compound; space group; system; functional; CQ(¹¹B) [MHz]; N↑ − N↓ in the atom's Voronoi cell [electrons]
h-BN; P6_3/mmc, hexagonal; N_B–H_i complex, at the measured lattice, charge 0, spin 1/2, about Cs symmetry, nucleus: B with 3 N at 1.44 to 1.45 Å, 3.06 Å from the atom with the most spin, mean of 2 alike; r2SCAN on HSE06 geometries; 3.75; 0.000